DFT results

Task: estimate the GFN1-xTB (tight binding) result for a sheet of ZrTi3S4Se4 (remark: doubtful: so small a gap may close between the k-points).
Answer: calculated electronic band gap 0.09 eV

Q: What does HSE06 give for a (110) film of TiCoNiCu (about 8 Å thick, with Mo for the outermost Cu)?
A: The calculated electronic band gap is 0.00 eV.

Task: estimate the vdW-DF3-opt2 result for CrB-type SrGe (001) (Cmcm) (18.6 Å film).
Answer: calculated electronic band gap 0.00 eV

Q: What does N12-SX give for the (110) surface of BaMg3 (Fm-3m) (5.5 Å film)?
A: The calculated electronic band gap is 0.00 eV.

Q: What does HSE06 give for the (100) surface of UNi2As2 (P4/nmm) (8.3 Å film)?
A: The calculated electronic band gap is 0.00 eV.

Q: What does HISS+SOC give for Sb4S2SeTe3 (Cm)?
A: The calculated electronic band gap is 0.73 eV.

Task: estimate the HSE06 result for Fe4NiAl3 (Cmmm).
Answer: calculated electronic band gap 0.00 eV

Q: What does HSE06 give for a (001)-oriented surface of lisiguangite (CuPtBiS$_{3}$) (6.2 Å film)?
A: The calculated electronic band gap is 1.45 eV.

Task: estimate the r²SCAN result for PtCu$_{4}$ (I4/m).
Answer: calculated electronic band gap 0.00 eV

Q: What does HSE06 give for Cu$_{3}$ZnAl$_{2}$ (Imma)?
A: The calculated electronic band gap is 0.00 eV.

Task: estimate the PBEsol result for PdNi$_{2}$Ge$_{2}$ (010) (Pm) (12.9 Å film).
Answer: calculated electronic band gap 0.00 eV

Q: What does HSE06 give for ordered Sr$_{0.25}$Ca$_{0.75}$Cu (11-20) (P3m1) (8.3 Å film)?
A: The calculated electronic band gap is 0.00 eV.